First-principles data

TaRu3B (space group Pm-3m), (100) surface; r²SCAN; work function: 4.1 eV
Co2FeAl (102) surface (space group P4/mmm); r²SCAN; work function: 4.9 eV
Fe2MnSn (010) surface (space group Cmcm); r²SCAN; work function: 4.3 eV
HfCrAs (10-11) surface (space group P-62m); r²SCAN; work function: 4.1 eV
Ti2MnCo (210) surface (space group Fm-3m); r²SCAN; work function: 3.9 eV
BiZr2O2 (103) surface (space group I4/mmm); r²SCAN; work function: 3.5 eV
MnBi (space group P4/nmm), (211) surface; r2SCAN+rVV10; work function: 4.3 eV
Pt5Ge (011) surface (space group C2/m); r²SCAN; work function: 5.3 eV